First-principles data

* wurtzite GaN [P63mc], B on Ga's site next to Be on Ga's site, charge 0, Cs symmetry, atom: the defect's B, with 4 N as neighbours: r²SCAN Einstein frequency along the stiffest axis (all other atoms fixed) 687 cm-1, Einstein-oscillator wavenumber ν̃_E for one atom vibrating along its second-stiffest axis in an otherwise rigid lattice 632 cm-1, Einstein-oscillator wavenumber ν̃_E for one atom vibrating along its axis of smallest force constant in an otherwise rigid lattice 571 cm-1